First-principles data

Calculations on the reaction MoO2Cl2 → MoO2Cl* + Cl* at a full inhibitor layer of 1,3-dimethylimidazol-2-ylidene (bound by IMe → C5H7N2* + ½ H2; 3.4 per nm²), less one molecule per cell, on pristine TiN(100) (1.78 nm² periodic slab model) with r²SCAN+rVV10 (remark: not checked against measurements; its electronic state is in doubt) yield an apparent activation energy relative to the separated reactants of -3.84 eV, a transition-state energy relative to the adsorbed state of 0.94 eV, a ΔE‡ shift of the TS level by the inhibitor (inhibited − uninhibited, best site on each) of 0.12 eV and an adsorbed-product state energy with respect to the isolated reactants of -4.04 eV.
With rev-vdW-DF2, we obtain for the transition-state structure for F diffusing into the Al(111) slab (fluorine coverage 2.0 nm⁻², connecting the most favorable sites at most 2.15 Å and 2.15–4.3 Å beneath the surface) a maximum host-atom displacement of 0.48 Å and a host-lattice strain energy of 1.01 eV.
With r²SCAN+rVV10, we obtain for wurtzite-type BeO with magnesium substituted on 50% of the cation sites (zero external stress, random alloy modelled by one Be24Mg24O48 SQS) an effective coordination number of beryllium of 3.8, a mean bond length of beryllium atoms of 1.660 Å, an effective coordination number of magnesium of 4.2, a mean bond length of magnesium atoms of 1.963 Å, an effective coordination number of oxygen of 3.2 and a mean bond length of oxygen atoms of 1.744 Å.
Calculations on a Ga atom (neighbours O at 1.81, 1.85 and 1.88 Å; nearest metal Ga at 2.55 Å; 1.89 Å from the defect) with the most spin in its sphere at an O vacancy (charge +1; the missing O was bonded to 3 Ga; nearest metals Ga at 1.9 Å, Ga at 1.9 Å, Ga at 2.2 Å, Ga at 2.9 Å and Zn at 3.4 Å) in amorphous InGaZnO4 (cooled at 3 K/ps) with r²SCAN (remark: a learned potential made the glass; this form is never the stable one in HSE06) yield an atomic s spin population ρs in the PAW sphere of 0.072 electrons, an α minus β p-electron population in the atom's PAW sphere of 0.118 electrons and a net spin of d character in the atom's projector augmented-wave sphere of 0.015 electrons.
Calculations on O at the Σ5 (001) twist grain boundary in fcc Cu (one solute atom per 0.64 nm²) with r²SCAN (remark: only its sign was checked against measurements) yield a Rice-Wang change in work of separation per solute atom, solute at its most stable site on either fracture surface (negative if embrittling) of -1.45 eV and a change in work of separation per unit area (solute at its most stable site on either fracture surface) of -0.36 J m⁻².
With ωB97M-V//r²SCAN+rVV10, we obtain for trisilylamine adsorbed on bare α-quartz SiO2(0001), closed by siloxane bridges (molecular adsorption, coverage 0.70 nm⁻²) (remark: not checked against measurements) an E_ads (negative for stable adsorption) of -0.51 eV.
With harmonic transition-state theory on optB88-vdW//rev-vdW-DF2, we obtain for the reaction Al(CH3)2Cl* → Al(CH3)Cl* + CH3* on Al-terminated θ-CuAl2(001) precovered with 15.7 Al per nm² (1.46 nm² cell) (remark: the same calculation in rev-vdW-DF2 missed its lab check on clean surfaces' barriers; may be too fast, as any rise to the separated fragments isn't counted) a log10(kf/s⁻¹) at 200 °C of 9.9, a log10(kf/s⁻¹) at 300 °C of 10.4, a log10(kf/s⁻¹) at 400 °C of 10.7 and a log₁₀ of the surface reaction probability per collision from the gas phase at 300 °C of 0.0.
Calculations on the reaction H* + H* → H2(g) (recombinative desorption) at two bonded surface atoms (Si-H and Si-H) on Si(110) surface covered with adsorbed hydrogen (1.25 nm² simulation cell) with transition-state theory on r²SCAN+rVV10 (remark: this method missed its lab check on barriers) yield a log10(k/s⁻¹) at 400 °C of -7.3, a log10(k/s⁻¹) at 600 °C of -2.5, a log10(k/s⁻¹) at 800 °C of 0.5 and a log10(k/s⁻¹) at 1000 °C of 2.6.
With harmonic transition-state theory on rev-vdW-DF2, we obtain for the reaction ScCp2* → Sc(cyclo[CCHCHCHCH])(Cp)* + H* on Al/Sc-terminated Al3Sc(111) (remark: this method missed its lab check on barriers) a log10(kf/s⁻¹) at 200 °C of 5.8, a log10(kf/s⁻¹) at 300 °C of 7.0, a log10(kf/s⁻¹) at 400 °C of 7.9 and a log10(k_rev/s⁻¹) at 300 °C, per site at unit coverages of 2.5.
With r²SCAN, we obtain for interstitial iron in 4H-SiC (remark: this charge state isn't settled) an iron Bader net charge at a total defect charge of +1 of 0.41 e.
Calculations on CH at an sulfur site in freestanding monolayer 2H-MoS2 with r²SCAN+rVV10 yield a q at EF = E_VBM + Eg/2 of -1 e.
With r²SCAN+rVV10, we obtain for the reaction Si-C + H2O → Si-OH + H-C of one molecule with one Si-C bond in CH2-bridged OSG (SiCOH) with CH2 at 25% of the bridging sites (modeled as Si32C16O48H32) (attack on Si bonded to 2 O and 2 C, cleaving one typical 1.87 Å bond to C that carries 2 H and 2 Si, at 108°, 108° and 120° to that bond) (remark: this method missed its lab check on reaction energies; the glass is a bond-switching model) an E(product) − E(empty glass) − E(free molecule) of -0.32 eV.
With LAK on r²SCAN geometries, we obtain for an O atom (bonded to 3 Zn; 3.54 Å from the defect) at interstitial H (charge +1; as a hydroxyl; nearest metals Ga at 2.3 Å, Zn at 2.6 Å, Ga at 2.7 Å, Zn at 2.9 Å and Zn at 3.1 Å) in amorphous oxide of Ga and Zn in the atomic ratio 1:5 (remark: such values missed their lab check; a learned potential made the glass) a ¹⁷O quadrupole coupling constant (C_Q) of 3.74 MHz.
Calculations on an O atom (bonded to 1 Ga and 2 Zn; 3.53 Å from the defect) at an O vacancy (charge 0; the missing O was bonded to 1 In, 1 Ga and 2 Zn; nearest metals Zn at 1.5 Å, Ga at 1.7 Å, In at 1.9 Å, Zn at 2.6 Å and Zn at 3.6 Å) in amorphous oxide with a metal composition of In:Ga:Zn = 2:1:2 with LAK on r²SCAN geometries (remark: such values missed their lab check; a learned potential made the glass) yield a ¹⁷O quadrupole coupling constant (C_Q) of 4.04 MHz.
Calculations on a surface Mo atom (bonded to O and 10 Mo, and to O and C of the adsorbate; 1.2 Å below the adsorbate-free surface's top heavy atom; one of 2 alike) beside intact adsorbed CoCp(CO)2 on (110) surface of molybdenum with a 2×1 superstructure of oxygen in threefold hollows at half-monolayer coverage (θ = 0.89 nm⁻²) with r²SCAN+rVV10 yield a d(Mo–O) of 2.07 Å, a smallest bonded Mo–Mo distance of 2.63 Å, a maximum bond distance r_max(Mo–Mo) of 3.32 Å, a r(Mo_surf–O_ads) of 2.15 Å and a r(Mo_surf–C_ads) of 2.27 Å.
Calculations on H2 on β-Mo2N(001) with both Mo and N atoms in the terminating layer with optB88-vdW//rev-vdW-DF2 (remark: the same calculation in rev-vdW-DF2 missed its lab check on binding energies) yield a harmonic free energy of adsorption at 10 Pa and 200 °C of 0.48 eV, a harmonic free energy of adsorption at 10 Pa and 300 °C of 0.69 eV and a harmonic free energy of adsorption at 10 Pa and 400 °C of 0.89 eV.
With r²SCAN+rVV10//rev-vdW-DF2, we obtain for NHNH(ads) → NHN(ads) + H(ads) on the Rh(111) surface (remark: the same calculation in rev-vdW-DF2 missed its lab check; the slab's lower magnetic state isn't used) an activation energy from the adsorbed reactant of 0.88 eV and a saddle-point energy with respect to the gaseous reactant of -1.38 eV.
With ωB97M-V//ωB97X-D3(BJ), we obtain for the gas-phase dissociative ionization e⁻ + TiCl(NMe2) → Ti(NMe2)⁺ + Cl + 2 e⁻ (remark: not checked against measurements) a thermochemical onset at 0 K of 10.95 eV.
Calculations on [CH3][N]1[Si]2[N]([CH3])[C]12[CH3] adsorbed on Ir(111) with rev-vdW-DF2 yield a sum of net atomic Bader charges over the adsorbate of 1.27 e, a ΔWF on adsorption, 1.03 nm² per adsorbate of -2.17 eV and a highest harmonic wavenumber of the adsorbate of 3057 1/cm.
Calculations on a complex of a nitrogen vacancy and silicon on the nitrogen site in β-Si3N4 [P63/m] (charge +1, spin 1/2, on the N site with 3 Si at a mean 1.73 Å and the N site with 3 Si at a mean 1.74 Å, about C1 symmetry, nucleus: Si with 3 N at 1.73 to 1.74 Å, 3.02 Å from the atom with the most spin) with PBEsol on HSE06 geometries (remark: the isotropic part lacks core polarization) yield an isotropic part of the ²⁹Si hyperfine tensor of -277 MHz and an anisotropic HF interaction constant b for ²⁹Si (defined by A∥ = a + 2b) of -21.3 MHz.
With B2GP-PLYP-D3(BJ)//ωB97X-D3(BJ), we obtain for the gas-phase ion-pair formation e⁻ + dmbd → CH3C(CH2)C(CH2)2⁺ + H⁻ + e⁻ (parent molecule: 2,3-dimethyl-1,3-butadiene) (remark: not checked against measurements) a thermochemical onset at 0 K of 10.94 eV.
Calculations on the first intermediate in the aqueous cleavage of the Si-O bond of Si(OH)2-O in the ring Si(OH)2O(Si(OH)2O)3 (a cluster model of SiO2) by HF2⁻ (3 further explicit waters, etchant at 1 mol/L, associative path; at this point: adduct) with ωB97M-V/SMD//B3LYP-D4 yield a Si–O(leaving group) Wiberg bond index of 0.68, a q_IAO(central Si) of 1.93 e, a leaving O atom charge (IAO) of -1.02 e and a WBI(Si–F, new bond) of 0.48.
With r²SCAN on r²SCAN+rVV10 geometries, we obtain for an O atom (bonded to H and C; donating an H bond to F) of intact adsorbed acetylacetone (enol) on fluorinated m-HfO2(-111) slab with 18.3 F atoms per nm² of surface (θ = 0.76 nm⁻²) (remark: the surface is metastable, as it has a lower form; a bond of the surface opens) an atoms-in-molecules (AIM) charge on O in the ground state of -1.20 e, an O Bader charge (core-hole state, incl. hole charge) of -0.74 e and a number of electrons gained by the adsorbate on core-hole formation from Bader analysis, which overestimates the charge transfer of 0.13.
Calculations on the etch step HCl(g) → Cl (on 1 Ni) + H (on 1 O) (HCl splitting its H-Cl bond, starting over Ni and O) on bare NiO(100) (1.38 nm² cell) with HSE06-D3(BJ)//r²SCAN+rVV10 (remark: not checked against measurements; no Hubbard U) yield a ΔE_rxn (separated reactants → product) of -1.31 eV.